Simulation summary

hexagonal niobium disilicide (P6_222), C trapped at a vacancy of Si; r²SCAN+rVV10 on rescaled r²SCAN geometries (remark: not checked against measurements); log10 of the vacancy concentration per host atom required to trap 50% of the C at 100 °C -25.9; log10 of the vacancy concentration per host atom required to trap 50% of the C at 400 °C -14.7; log10 of the vacancy concentration per host atom required to trap 50% of the C at 800 °C -9.4